Relaxed structures from a DFT study of an O vacancy near the interface of SiO2 on relaxed Si0.25Ge0.75(001)

They can include metastable forms and reference structures, such as a clean host or a free molecule. Learned potentials proposed many of the starting structures, and made any amorphous part.

A periodic cell (Ge70H4O71Si66, charge +2), relaxed in r2SCAN:
211
Lattice="11.2212 0 0 0 11.2212 0 0.0683 0.5976 30.4881" pbc="T T T"
O 10.763 5.344 0.026
O 11.118 0.351 0.317
Ge 1.71 7.401 0.447
O 3.573 11.2 0.408
Ge 6.7 1.211 0.53
O 5.342 9.343 0.487
Si 4.795 4.804 0.728
Si 6.664 6.408 0.693
Si 0.925 1.542 0.781
Si 9.65 4.463 0.816
Si 10.066 10.398 0.768
Si 5.864 8.389 1.716
Si 2.746 0.438 1.778
Ge 2.909 5.809 1.873
Ge 0.108 8.655 1.89
Ge 8.352 0.191 2.038
Ge 5.692 2.957 1.958
Ge 11 3.029 2.135
Ge 8.346 5.777 2.239
Ge 4.165 1.629 3.314
Ge 1.436 4.412 3.31
Ge 4.29 7.273 3.274
Ge 7.045 9.826 3.312
Ge 1.575 10.052 3.254
Ge 9.872 7.294 3.368
Ge 9.696 1.584 3.537
Ge 7.058 4.237 3.554
Ge 0.047 0.134 4.742
Ge 5.58 0.101 4.676
Si 2.82 3.025 4.748
Si 2.902 8.647 4.717
Ge 0.024 5.806 4.758
Ge 5.586 5.772 4.774
Si 8.482 8.618 4.805
Si 8.431 2.961 4.991
Ge 1.438 1.606 6.118
Si 4.183 4.383 6.143
Ge 1.469 7.245 6.093
Ge 7.07 7.184 6.13
Si 4.223 9.986 6.132
Ge 6.984 1.506 6.171
Si 9.863 4.399 6.185
Si 9.858 9.984 6.151
Ge 2.846 0.169 7.541
Ge 5.578 2.977 7.549
Ge 2.825 5.797 7.545
Ge 5.631 8.609 7.53
Ge 0.031 2.997 7.562
Ge 8.458 5.777 7.575
Ge 0.027 8.604 7.556
Ge 8.46 11.356 7.566
Ge 4.201 1.59 9
Ge 9.836 1.589 8.972
Ge 7.045 4.347 8.968
Ge 1.443 4.379 8.982
Ge 4.22 7.216 8.96
Ge 9.833 7.206 8.992
Ge 1.451 9.986 8.984
Ge 7.048 9.969 8.982
Si 2.841 3.012 10.391
Si 8.461 2.979 10.375
Ge 5.604 5.768 10.37
Ge 11.219 5.753 10.4
Si 2.853 8.604 10.392
Si 8.43 8.599 10.383
Ge 5.635 11.391 10.403
Ge 11.242 11.389 10.406
Si 9.801 9.974 11.723
Ge 1.461 1.625 11.78
Ge 7.077 1.612 11.783
Si 9.817 4.337 11.76
Si 4.208 4.381 11.756
Ge 1.451 7.173 11.75
Ge 7.024 7.196 11.753
Si 4.233 9.982 11.755
Ge 8.413 5.73 13.128
Ge 11.176 8.563 13.082
Ge 11.236 3.013 13.203
Ge 5.647 3.067 13.161
Ge 2.827 5.731 13.2
Ge 5.586 8.585 13.183
Ge 2.905 11.417 13.159
Ge 8.478 11.372 13.175
Ge 1.385 9.983 14.407
Ge 9.817 7.101 14.525
Ge 4.333 1.642 14.603
Ge 9.846 1.595 14.617
Ge 4.147 7.198 14.628
Ge 7.073 9.938 14.572
Ge 1.438 4.353 14.703
Ge 6.993 4.47 14.674
Si 8.497 8.536 15.913
Si 2.669 8.617 15.889
Si 8.426 3.011 15.955
Ge 0.081 11.357 15.964
Ge 5.753 11.381 16.013
Si 2.86 2.919 16.068
Ge 11.226 5.822 16.091
Ge 5.569 5.932 16.148
Ge 3.749 10.391 17.034
Si 2.032 0.9 17.138
Si 10.31 9.494 17.087
Si 0.845 7.827 17.195
Si 7.263 1.54 17.343
Ge 9.905 4.192 17.436
Si 4.298 4.3 17.406
Si 7.066 7.399 17.43
H 10.934 3.166 17.934
O 8.489 0.898 18.27
O 7.774 6.318 18.413
Si 5.573 2.648 18.503
O 6.462 8.543 18.468
H 3.935 10.017 18.502
O 9.867 9.869 18.635
O 3.536 5.041 18.716
O 1.864 0.897 18.801
O 1.081 7.655 18.835
O 4.413 1.572 18.959
Si 8.91 5.475 19.186
Si 9.026 11.045 19.357
O 1.056 5.158 19.641
Si 3.001 1.557 19.748
O 10.036 6.512 19.74
O 6.112 3.3 19.891
Si 2.535 4.597 19.91
Si 0.417 6.627 19.883
Si 6.632 9.189 19.941
O 7.684 10.407 20.016
O 2.452 3.026 20.067
O 10.006 0.507 20.469
O 8.177 4.816 20.493
O 5.186 9.715 20.5
Si 6.763 4.232 20.997
O 7.14 8.072 21.03
O 3.267 0.862 21.165
O 5.678 5.409 21.346
O 3.055 5.133 21.38
O 0.792 7.055 21.389
O 4.03 7.528 21.353
Si 4.292 6.03 21.808
Si 4.421 9.052 21.766
Si 10.596 11.338 21.932
O 10.333 9.749 22.116
O 0.966 11.538 22.226
O 6.963 3.345 22.32
O 3.08 9.785 22.253
Si 2.566 11.33 22.394
Si 6.979 8.181 22.637
Si 0.475 6.642 22.901
O 9.73 0.959 23.011
O 5.543 8.896 22.96
O 0.133 5.089 23.218
O 6.982 6.675 23.259
O 8.166 8.967 23.342
O 10.39 7.447 23.383
Si 9.776 8.932 23.382
O 4.39 6.112 23.58
O 1.843 6.998 23.727
O 3.147 0.635 23.809
Si 6.637 3.026 23.859
O 5.366 2.054 24.035
Si 6.014 6.014 24.334
Si 9.434 1.75 24.387
Si 10.346 4.581 24.419
O 7.933 2.336 24.489
O 10.497 2.964 24.507
O 6.282 4.466 24.576
Si 2.992 6.413 24.645
O 10.206 9.579 24.759
Si 4.157 1.348 24.853
O 2.727 4.975 25.264
O 9.591 0.765 25.646
O 3.296 2.473 25.619
O 5.943 6.941 25.632
O 3.466 7.49 25.728
O 10.84 5.231 25.835
Si 10.308 10.588 25.976
O 4.76 11.576 25.987
O 0.676 10.786 26.194
Si 3.196 3.874 26.372
Si 4.834 7.654 26.614
O 4.6 4.322 27.018
O 5.065 9.192 26.975
O 9.62 9.947 27.29
Si 4.48 10.678 27.312
Si 10.645 5.182 27.444
O 2.15 3.819 27.564
O 2.893 10.601 27.568
Si 1.37 11.078 27.622
O 9.155 5.692 27.838
O 1.158 1.42 27.9
O 10.871 3.67 28.023
O 4.828 6.769 27.954
O 0.525 6.201 28.088
O 6.74 4.855 28.285
Si 5.165 5.197 28.253
Si 1.066 2.947 28.369
Si 10.266 9.66 28.74
O 0.592 10.186 28.729
O 5.127 11.258 28.686
Si 8.033 5.515 28.99
O 10.292 8.1 29.109
Si 0.232 7.016 29.477
O 4.491 4.874 29.681
O 7.5 6.901 29.687
H 7.443 2.361 29.769
O 1.425 2.99 29.938
O 9.435 10.453 29.873
O 8.653 4.541 30.149
Si 5.123 11.401 30.324
H 2.785 9.014 30.398

A periodic cell (Ge70H4O71Si66), relaxed in r2SCAN:
211
Lattice="11.2212 0 0 0 11.2212 0 0.0683 0.5976 30.4881" pbc="T T T"
O 10.763 5.358 0.048
O 11.121 0.348 0.322
Ge 1.704 7.394 0.445
O 3.58 11.202 0.405
Ge 6.702 1.212 0.535
O 5.345 9.347 0.498
Si 4.799 4.804 0.737
Si 6.661 6.408 0.699
Si 0.925 1.545 0.777
Si 9.65 4.469 0.826
Si 10.068 10.394 0.769
Si 5.865 8.384 1.723
Si 2.746 0.444 1.772
Ge 2.911 5.811 1.872
Ge 0.11 8.655 1.887
Ge 8.356 0.185 2.037
Ge 5.696 2.957 1.964
Ge 11.001 3.026 2.134
Ge 8.343 5.78 2.247
Ge 4.165 1.625 3.319
Ge 1.438 4.411 3.316
Ge 4.293 7.269 3.283
Ge 7.044 9.825 3.319
Ge 1.578 10.053 3.257
Ge 9.874 7.297 3.377
Ge 9.7 1.581 3.544
Ge 7.061 4.237 3.567
Ge 0.046 0.132 4.738
Ge 5.579 0.099 4.674
Si 2.82 3.023 4.745
Si 2.904 8.649 4.713
Ge 0.026 5.805 4.753
Ge 5.589 5.763 4.775
Si 8.487 8.62 4.805
Si 8.438 2.958 4.988
Ge 1.438 1.604 6.122
Ge 1.468 7.245 6.098
Ge 7.071 7.184 6.133
Si 4.223 9.985 6.139
Ge 6.985 1.507 6.176
Si 4.181 4.381 6.152
Si 9.866 4.399 6.191
Si 9.858 9.986 6.16
Ge 2.846 0.169 7.535
Ge 5.58 2.975 7.542
Ge 2.822 5.797 7.538
Ge 0.027 8.604 7.55
Ge 5.632 8.61 7.522
Ge 0.032 2.998 7.556
Ge 8.461 5.777 7.568
Ge 8.46 11.361 7.56
Ge 4.201 1.591 9.002
Ge 9.838 1.591 8.977
Ge 7.046 4.347 8.97
Ge 1.443 4.38 8.985
Ge 4.221 7.215 8.961
Ge 9.832 7.207 8.995
Ge 1.45 9.986 8.987
Ge 7.05 9.969 8.983
Si 2.842 3.013 10.384
Si 8.463 2.982 10.368
Ge 5.605 5.767 10.36
Ge 11.218 5.752 10.392
Si 2.855 8.605 10.382
Si 8.431 8.601 10.375
Ge 5.635 11.39 10.394
Ge 11.241 11.389 10.399
Ge 1.45 7.174 11.748
Ge 7.024 7.196 11.75
Si 9.801 9.973 11.723
Ge 1.462 1.626 11.78
Ge 7.079 1.612 11.78
Si 9.817 4.339 11.761
Si 4.209 4.382 11.754
Si 4.234 9.983 11.754
Ge 8.415 5.735 13.122
Ge 11.177 8.563 13.075
Ge 11.237 3.014 13.198
Ge 5.648 3.067 13.15
Ge 2.827 5.732 13.193
Ge 5.586 8.584 13.176
Ge 2.904 11.416 13.152
Ge 8.479 11.373 13.169
Ge 1.384 9.983 14.408
Ge 9.82 7.104 14.528
Ge 4.334 1.643 14.597
Ge 9.845 1.598 14.614
Ge 4.146 7.199 14.627
Ge 7.075 9.937 14.57
Ge 1.438 4.356 14.702
Ge 6.994 4.472 14.665
Si 8.425 3.015 15.948
Si 8.501 8.54 15.916
Si 2.663 8.614 15.89
Ge 0.081 11.36 15.963
Ge 5.755 11.383 16.006
Si 2.862 2.92 16.063
Ge 11.227 5.824 16.096
Ge 5.573 5.931 16.142
Ge 3.751 10.391 17.026
Si 2.035 0.902 17.136
Si 10.31 9.504 17.096
Si 0.841 7.829 17.211
Si 7.262 1.545 17.337
Ge 9.902 4.193 17.436
Si 4.301 4.3 17.402
Si 7.07 7.397 17.429
H 10.932 3.161 17.919
O 8.492 0.911 18.261
O 7.774 6.31 18.407
Si 5.574 2.647 18.503
O 6.467 8.543 18.464
H 3.938 10.017 18.493
O 9.873 9.893 18.642
O 3.535 5.057 18.696
O 1.872 0.894 18.798
O 1.072 7.661 18.848
O 4.419 1.565 18.958
Si 8.908 5.47 19.193
Si 9.026 11.068 19.364
O 1.058 5.164 19.616
Si 3.005 1.563 19.748
O 10.034 6.513 19.725
O 6.125 3.295 19.882
Si 2.538 4.612 19.898
Si 0.414 6.626 19.904
Si 6.632 9.198 19.937
O 2.462 3.038 20.033
O 7.674 10.425 19.997
O 9.987 0.545 20.477
O 8.173 4.806 20.489
O 5.18 9.721 20.481
Si 6.762 4.223 21.008
O 7.144 8.092 21.026
O 3.262 0.884 21.172
O 5.674 5.403 21.321
O 4.048 7.53 21.344
O 3.063 5.141 21.36
O 0.785 7.034 21.403
Si 4.299 6.032 21.815
Si 4.42 9.058 21.755
Si 10.574 11.373 21.951
O 10.29 9.785 22.098
O 3.074 9.791 22.223
O 0.959 11.538 22.205
O 6.932 3.321 22.317
Si 2.554 11.333 22.39
Si 6.976 8.19 22.638
Si 0.44 6.579 22.921
O 5.544 8.928 22.946
O 9.742 0.987 23.041
O 11.256 5.078 23.224
O 6.944 6.681 23.229
O 10.425 7.504 23.379
O 8.162 8.964 23.35
Si 9.777 8.954 23.378
O 4.392 6.107 23.567
O 1.842 6.951 23.713
O 3.133 0.614 23.813
Si 6.632 3.006 23.866
O 5.331 2.05 24.023
Si 6.033 5.994 24.333
Si 9.44 1.808 24.42
Si 10.008 4.689 24.394
O 7.871 2.233 24.491
O 10.431 3.038 24.553
O 6.225 4.439 24.571
Si 2.985 6.378 24.634
O 10.194 9.631 24.745
Si 4.151 1.326 24.854
O 2.792 4.937 25.265
O 5.943 6.931 25.626
O 9.598 0.796 25.675
O 3.288 2.42 25.662
O 3.458 7.467 25.714
O 10.842 5.257 25.808
Si 10.306 10.619 25.974
O 4.768 11.536 25.972
O 0.681 10.787 26.199
Si 3.205 3.839 26.386
Si 4.819 7.624 26.603
O 5.037 9.162 26.991
O 4.615 4.252 27.052
O 9.629 9.951 27.288
Si 4.477 10.662 27.31
Si 10.651 5.203 27.381
O 2.157 3.816 27.576
O 2.892 10.626 27.581
Si 1.364 11.093 27.625
O 1.133 1.429 27.913
O 9.172 5.721 27.863
O 4.814 6.729 27.939
O 10.864 3.701 28.033
O 0.53 6.206 28.093
O 6.753 4.851 28.297
Si 5.173 5.166 28.258
Si 1.045 2.967 28.365
Si 10.271 9.664 28.737
O 0.597 10.19 28.734
O 5.137 11.239 28.684
Si 8.049 5.52 28.992
O 10.293 8.109 29.125
Si 0.225 7.008 29.47
O 4.505 4.862 29.695
O 7.497 6.902 29.696
H 7.45 2.362 29.777
O 1.417 2.994 29.937
O 9.436 10.46 29.871
O 8.651 4.546 30.165
Si 5.128 11.399 30.321
H 2.787 9.011 30.413

A periodic cell (Ge70H4O71Si66), relaxed in r2SCAN:
211
Lattice="11.2212 0 0 0 11.2212 0 0.0683 0.5976 30.4881" pbc="T T T"
O 10.531 5.613 0.078
O 11.119 0.332 0.357
O 3.565 11.16 0.378
Ge 6.673 1.169 0.483
Ge 1.653 7.422 0.455
O 5.335 9.31 0.491
Si 4.768 4.828 0.727
Si 0.938 1.525 0.776
Si 6.65 6.389 0.76
Si 10.075 10.377 0.825
Si 9.644 4.532 0.911
Si 5.864 8.383 1.739
Si 2.755 0.411 1.76
Ge 5.672 2.939 1.913
Ge 2.886 5.829 1.874
Ge 0.099 8.65 1.948
Ge 8.334 0.191 2.028
Ge 11.054 3.062 2.118
Ge 8.305 5.772 2.34
Ge 4.168 1.607 3.305
Ge 1.457 4.42 3.345
Ge 4.283 7.274 3.292
Ge 7.044 9.83 3.33
Ge 1.586 10.05 3.282
Ge 9.865 7.289 3.426
Ge 9.704 1.608 3.51
Ge 7.01 4.195 3.585
Ge 0.039 0.147 4.731
Ge 5.581 0.096 4.684
Si 2.836 3.011 4.749
Si 2.907 8.647 4.737
Ge 0.029 5.798 4.784
Ge 5.565 5.751 4.787
Si 8.48 8.626 4.829
Si 8.435 2.947 4.988
Ge 1.441 1.601 6.126
Ge 1.476 7.239 6.122
Ge 7.065 7.173 6.14
Ge 6.996 1.494 6.188
Si 4.18 4.367 6.173
Si 9.861 4.387 6.204
Si 4.231 9.982 6.155
Si 9.864 9.993 6.168
Ge 2.85 0.166 7.545
Ge 5.638 8.6 7.537
Ge 0.036 2.989 7.566
Ge 5.595 2.967 7.555
Ge 2.826 5.782 7.559
Ge 8.463 5.771 7.579
Ge 0.034 8.606 7.561
Ge 8.469 11.354 7.579
Ge 4.213 1.583 9.012
Ge 9.851 1.581 8.993
Ge 7.059 4.337 8.986
Ge 1.448 4.366 9.003
Ge 4.234 7.198 8.975
Ge 9.84 7.202 9.004
Ge 1.463 9.979 9.002
Ge 7.064 9.956 8.997
Si 2.856 3.001 10.4
Si 8.482 2.974 10.384
Ge 11.226 5.744 10.403
Ge 5.622 5.757 10.378
Si 2.87 8.588 10.39
Si 8.446 8.592 10.395
Ge 0.035 11.379 10.416
Ge 5.65 11.381 10.403
Si 9.822 9.962 11.744
Ge 1.478 1.613 11.798
Ge 7.099 1.6 11.791
Si 9.833 4.332 11.781
Si 4.228 4.369 11.77
Ge 1.466 7.157 11.758
Ge 7.045 7.183 11.771
Si 4.256 9.961 11.756
Ge 11.2 8.545 13.091
Ge 2.925 11.385 13.148
Ge 0.036 3.011 13.217
Ge 5.675 3.057 13.164
Ge 2.845 5.719 13.206
Ge 8.439 5.729 13.15
Ge 5.606 8.574 13.193
Ge 8.5 11.364 13.188
Ge 1.417 9.954 14.421
Ge 4.363 1.599 14.575
Ge 9.862 1.6 14.634
Ge 9.857 7.09 14.56
Ge 4.161 7.188 14.64
Ge 7.11 9.914 14.589
Ge 1.468 4.341 14.726
Ge 7.018 4.465 14.69
Si 8.538 8.526 15.949
Si 2.688 8.594 15.927
Ge 0.111 11.346 15.949
Si 2.906 2.864 16.036
Si 8.454 3.022 15.986
Ge 5.783 11.366 16.003
Ge 0.048 5.817 16.138
Ge 5.586 5.927 16.154
Ge 3.8 10.367 17.043
Si 2.066 0.857 17.126
Si 10.349 9.514 17.117
Si 7.245 1.554 17.341
Si 0.866 7.828 17.273
Si 4.281 4.292 17.373
Ge 9.939 4.201 17.488
Si 7.098 7.382 17.454
H 10.963 3.155 17.956
O 8.459 0.911 18.281
O 7.763 6.24 18.396
Si 5.572 2.671 18.539
O 3.284 5.058 18.478
O 6.571 8.544 18.506
H 4.01 10.011 18.514
O 9.959 9.964 18.658
O 1.882 0.809 18.785
O 1.059 7.694 18.923
O 4.387 1.614 18.973
Si 8.922 5.487 19.234
Si 9.078 11.115 19.379
Si 2.955 1.579 19.726
O 0.911 5.219 19.705
Si 2.402 4.616 19.765
O 9.97 6.615 19.771
O 2.3 3.033 19.888
O 6.248 3.178 19.921
Si 0.347 6.712 20
Si 6.766 9.157 19.998
O 7.795 10.397 20.065
O 10.05 0.682 20.437
O 8.211 4.797 20.527
O 5.331 9.683 20.563
Si 6.751 4.262 20.989
O 5.656 5.455 21.017
O 7.295 8 21.028
O 3.049 5.129 21.138
O 3.229 0.953 21.174
O 4.037 7.517 21.293
O 0.664 7.192 21.506
Si 4.288 5.973 21.688
Si 4.544 8.967 21.793
Si 10.621 11.544 21.925
O 9.953 10.097 22.176
O 1.006 11.37 22.169
O 3.259 9.812 22.271
O 6.841 3.494 22.392
Si 2.618 11.306 22.382
Si 7.086 7.905 22.636
O 10.088 1.41 22.994
O 5.681 8.692 22.955
Si 0.467 7.007 23.102
O 7.061 6.375 23.16
O 4.284 5.784 23.29
O 10.617 5.824 23.377
O 8.332 8.513 23.435
Si 9.74 9.26 23.525
O 3.127 0.653 23.81
O 1.898 6.799 23.809
O 11.025 8.326 23.754
Si 6.623 3.015 23.912
O 5.229 2.23 24.101
O 7.777 1.935 24.26
Si 9.389 2.062 24.302
O 9.721 3.627 24.316
Si 3.248 6.209 24.46
Si 9.756 5.212 24.621
Si 7.385 5.844 24.682
O 6.699 4.359 24.839
O 9.597 10.227 24.778
Si 4.129 1.342 24.883
O 2.879 4.901 25.312
O 3.992 7.302 25.392
O 9.917 1.368 25.675
O 6.641 6.937 25.682
O 3.225 2.34 25.767
O 10.684 5.404 25.941
O 4.834 11.511 25.91
Si 10.245 11.034 25.984
O 0.631 10.815 26.077
Si 3.254 3.805 26.421
Si 5.263 7.523 26.381
O 5.234 9.091 26.828
O 4.679 4.107 27.11
Si 4.543 10.529 27.182
O 9.604 10.432 27.348
O 2.925 10.459 27.328
Si 10.63 5.152 27.529
Si 1.443 11.056 27.468
O 2.179 3.864 27.598
O 5.061 6.651 27.731
O 1.302 1.405 27.794
O 10.898 3.601 27.967
O 9.145 5.62 27.979
Si 5.233 5.12 28.233
O 0.521 6.11 28.23
Si 1.115 2.912 28.321
O 6.777 4.686 28.43
O 0.662 10.251 28.642
O 5.069 11.1 28.629
Si 10.313 9.809 28.665
O 10.334 8.203 28.806
Si 8.03 5.419 29.121
Si 0.146 7.111 29.458
H 7.447 2.309 29.735
O 4.467 5.003 29.654
O 7.489 6.826 29.762
O 1.421 2.921 29.901
O 9.501 10.407 29.922
O 8.674 4.476 30.289
Si 5.097 11.332 30.261
H 2.737 9.038 30.426

A periodic cell (Ge70H4O71Si66, charge +2), relaxed in r2SCAN:
211
Lattice="11.2212 0 0 0 11.2212 0 0.0683 0.5976 30.4881" pbc="T T T"
O 10.71 5.412 0.002
O 11.126 0.366 0.31
Ge 1.696 7.409 0.424
O 3.579 11.2 0.4
Ge 6.702 1.222 0.52
O 5.356 9.35 0.459
Si 4.796 4.817 0.716
Si 6.674 6.412 0.682
Si 0.935 1.547 0.794
Si 9.652 4.482 0.813
Si 10.073 10.409 0.754
Si 5.871 8.398 1.696
Si 2.754 0.434 1.776
Ge 5.688 2.965 1.947
Ge 2.904 5.821 1.855
Ge 0.105 8.663 1.88
Ge 8.356 0.2 2.024
Ge 11.008 3.049 2.129
Ge 8.342 5.779 2.243
Ge 1.576 10.052 3.249
Ge 4.168 1.632 3.309
Ge 1.443 4.424 3.307
Ge 4.291 7.282 3.257
Ge 7.048 9.834 3.299
Ge 9.872 7.299 3.362
Ge 9.697 1.597 3.525
Ge 7.051 4.239 3.552
Ge 0.046 0.141 4.731
Ge 5.583 0.105 4.67
Si 2.822 3.029 4.742
Si 2.904 8.649 4.71
Ge 0.025 5.813 4.753
Ge 5.581 5.778 4.766
Si 8.481 8.624 4.797
Si 8.43 2.964 4.985
Ge 1.438 1.61 6.113
Si 4.182 4.387 6.14
Ge 1.47 7.249 6.091
Ge 7.067 7.189 6.122
Si 4.223 9.99 6.126
Si 9.857 9.989 6.144
Ge 6.985 1.508 6.169
Si 9.862 4.403 6.179
Ge 2.845 0.172 7.536
Ge 5.577 2.979 7.545
Ge 2.822 5.798 7.543
Ge 5.629 8.612 7.526
Ge 0.028 3 7.558
Ge 8.456 5.781 7.569
Ge 0.026 8.609 7.551
Ge 8.459 11.358 7.563
Ge 4.199 1.593 8.998
Ge 9.834 1.59 8.971
Ge 7.043 4.349 8.965
Ge 1.44 4.38 8.981
Ge 4.218 7.217 8.958
Ge 9.831 7.209 8.989
Ge 1.449 9.989 8.982
Ge 7.046 9.97 8.98
Si 2.838 3.012 10.392
Si 8.458 2.979 10.373
Ge 5.602 5.768 10.368
Ge 11.215 5.754 10.399
Si 2.849 8.605 10.39
Si 8.428 8.599 10.383
Ge 5.632 11.391 10.402
Ge 11.238 11.39 10.404
Si 9.798 9.974 11.724
Ge 1.456 1.623 11.781
Ge 7.073 1.612 11.784
Si 9.813 4.336 11.761
Si 4.206 4.382 11.757
Ge 1.447 7.173 11.751
Ge 7.021 7.195 11.753
Si 4.229 9.98 11.756
Ge 8.407 5.728 13.129
Ge 11.171 8.561 13.086
Ge 11.231 3.01 13.205
Ge 5.642 3.066 13.162
Ge 2.823 5.73 13.203
Ge 5.58 8.58 13.184
Ge 2.898 11.414 13.159
Ge 8.474 11.371 13.177
Ge 1.381 9.98 14.414
Ge 9.812 7.096 14.529
Ge 4.325 1.639 14.602
Ge 9.841 1.594 14.623
Ge 4.143 7.195 14.636
Ge 7.068 9.933 14.572
Ge 1.434 4.351 14.705
Ge 6.987 4.47 14.678
Si 8.486 8.527 15.915
Si 2.662 8.613 15.898
Si 8.419 3.012 15.961
Ge 0.075 11.353 15.971
Ge 5.742 11.375 16.008
Si 2.852 2.913 16.071
Ge 11.224 5.819 16.097
Ge 5.562 5.926 16.161
Ge 3.744 10.386 17.043
Si 2.026 0.896 17.147
Si 10.302 9.483 17.084
Si 0.839 7.821 17.209
Si 7.247 1.534 17.336
Ge 9.904 4.19 17.443
Si 4.286 4.291 17.417
Si 7.06 7.393 17.445
H 10.934 3.163 17.937
O 8.476 0.883 18.253
O 7.776 6.311 18.422
Si 5.562 2.637 18.511
O 6.457 8.529 18.494
H 3.939 10.012 18.51
O 9.844 9.848 18.63
O 3.521 5.027 18.731
O 1.856 0.899 18.809
O 1.075 7.655 18.851
O 4.403 1.572 18.995
Si 8.917 5.473 19.197
Si 9.012 11.035 19.342
O 1.051 5.167 19.686
Si 2.984 1.554 19.77
O 10.033 6.517 19.758
O 6.127 3.294 19.885
Si 2.528 4.593 19.934
Si 0.412 6.639 19.913
Si 6.636 9.183 19.962
O 7.672 10.413 20.018
O 2.433 3.022 20.096
O 10.001 0.496 20.444
O 8.188 4.808 20.503
O 5.192 9.706 20.534
Si 6.772 4.223 20.996
O 7.166 8.078 21.055
O 3.229 0.848 21.186
O 5.687 5.403 21.335
O 3.064 5.125 21.4
O 0.775 7.085 21.419
O 4.032 7.521 21.377
Si 4.307 6.021 21.815
Si 4.431 9.041 21.799
Si 10.558 11.304 21.911
O 10.272 9.717 22.084
O 0.926 11.485 22.223
O 6.96 3.333 22.322
O 3.096 9.779 22.296
Si 2.527 11.309 22.411
Si 6.998 8.153 22.662
Si 0.513 6.673 22.944
O 9.684 0.935 22.976
O 5.557 8.862 22.988
O 0.239 5.105 23.227
O 7.009 6.631 23.252
O 8.175 8.916 23.41
Si 9.786 8.941 23.409
O 10.45 7.477 23.479
O 4.425 6.095 23.591
O 1.898 7.048 23.739
O 3.039 0.639 23.844
Si 6.552 2.975 23.832
O 5.195 2.119 23.953
O 9.991 3.216 24.224
Si 9.295 1.767 24.3
Si 6.052 5.978 24.341
O 7.718 2.075 24.458
Si 11.22 4.196 24.566
O 6.321 4.428 24.584
Si 3.049 6.458 24.65
O 10.219 9.721 24.716
Si 4.072 1.371 24.849
O 2.739 5.035 25.296
O 9.729 0.938 25.608
O 5.997 6.921 25.631
O 3.247 2.499 25.654
O 3.538 7.539 25.719
O 10.83 5.161 25.827
Si 10.365 10.717 25.941
O 4.739 11.61 25.961
O 0.735 10.852 26.177
Si 3.2 3.91 26.393
Si 4.907 7.679 26.605
O 5.154 9.223 26.945
O 4.621 4.35 27.003
O 9.653 10.088 27.252
Si 4.515 10.69 27.288
Si 10.661 5.144 27.444
O 2.179 3.881 27.607
O 2.932 10.546 27.55
Si 1.431 11.093 27.613
O 9.172 5.657 27.831
O 1.29 1.44 27.915
O 4.879 6.797 27.948
O 10.905 3.636 28.03
O 0.526 6.184 28.078
Si 5.187 5.218 28.246
O 6.754 4.849 28.284
Si 1.12 2.959 28.394
Si 10.287 9.716 28.691
O 0.618 10.225 28.71
O 5.139 11.285 28.665
Si 8.051 5.502 28.989
O 10.31 8.14 28.992
Si 0.215 7.046 29.435
O 4.494 4.897 29.664
O 7.525 6.894 29.682
H 7.444 2.37 29.758
O 9.455 10.466 29.852
O 1.454 3.008 29.964
O 8.663 4.529 30.152
Si 5.129 11.413 30.308
H 2.778 9.02 30.382
